Simulation summary

When triclinic MgCdZnTe$_{3}$ (P1) is calculated with DFT-r2SCAN, the harmonic mean of the directional hole effective masses is 0.301 mₑ, the VRH shear modulus G is 16.67 GPa, the VRH-averaged elastic modulus E is 44.18 GPa, the Poisson's ratio (Hill) is 0.325 and the polycrystalline longitudinal sound velocity is 3.586 km/s. We ran DFT-r2SCAN on Rb2GeCl5Br (I4mm) (remark: doubtful) and found that its harmonic mean of the directional hole effective masses is 1.337 mₑ. When trigonal Ti$_{2}$Sn$_{3}$C$_{5}$ (P3m1) is calculated with r²SCAN-L, the harmonic mean of the directional hole effective masses is 0.443 mₑ. When tetragonal Li$_{2}$LaGaO$_{4}$ (I$\bar{4}$2m) is calculated with DFT-PBEsol, the harmonic mean of the directional hole effective masses is 1.741 mₑ, the VRH shear modulus G is 49.91 GPa, the VRH-averaged elastic modulus E is 131.0 GPa, the elastic constant C$_{11}$ is 236.9 GPa and the elastic constant C$_{12}$ is 78.15 GPa. When cubic Na$_{2}$AuBr (Fm$\bar{3}$m) is calculated with PBEsol+SOC, the harmonic mean of the directional hole effective masses is 0.297 mₑ. When tetragonal ordered Cs$_{0.5}$Rb$_{0.5}$CaAs$_{0.5}$Sb$_{0.5}$ (P4mm) is calculated with DFT (LDA) (remark: doubtful), the harmonic mean of the directional hole effective masses is 0.915 mₑ. When tetragonal NaAlSe$_{2}$ (I$\bar{4}$2d) is calculated with DFT-PBEsol, the harmonic mean of the directional hole effective masses is 0.551 mₑ, the elastic constant C$_{11}$ is 66.60 GPa, the elastic constant C$_{12}$ is 24.78 GPa, the elastic constant C$_{13}$ is 26.42 GPa and the elastic constant C$_{33}$ is 24.11 GPa. We ran LMBJ on rhombohedral magnesium metasilicate (R32) (remark: doubtful) and found that its harmonic mean of the directional hole effective masses is 3.443 mₑ. When orthorhombic ordered Al$_{0.5}$Ga$_{0.5}$Sb$_{0.75}$P$_{0.25}$ (Cmm2) is calculated with DFT-r2SCAN, the harmonic mean of the directional hole effective masses is 0.167 mₑ, the highest zone-center phonon frequency of the computed cell is 373.6 cm-1 and the energy relative to the composition-weighted average of Ga$_{4}$Sb$_{3}$P and Al$_{4}$Sb$_{3}$P in their P$\bar{4}$3m forms is 3.584 meV/atom. When BaGa2O4 (Ama2) is calculated with PBEsol+D3, the harmonic mean of the directional hole effective masses is 1.364 mₑ. We ran SG4 on tetragonal Ca$_{5}$Au$_{2}$O$_{8}$ (I4/mmm) and found that its harmonic mean of the directional hole effective masses is 1.545 mₑ. When rhombohedral ZnInPS (R3m) is calculated with TASK, the harmonic mean of the directional hole effective masses is 0.292 mₑ. We ran DFT-r2SCAN on monoclinic ordered Mg$_{0.25}$Cd$_{0.75}$S$_{0.25}$Te$_{0.75}$ (Pm) and found that its harmonic mean of the directional hole effective masses is 0.318 mₑ and its highest zone-center phonon frequency of the computed cell is 307.5 cm-1. When Sb3AsNb4O16 (P1) is calculated with DFT-PBEsol (remark: doubtful), the harmonic mean of the directional hole effective masses is 1.327 mₑ. We ran HLE17 on BaHf3Se8Sr (Cm) and found that its harmonic mean of the directional hole effective masses is 1.777 mₑ. We ran vdW-DF2 on CdPbTe2 (R3m) and found that its harmonic mean of the directional hole effective masses is 0.653 mₑ.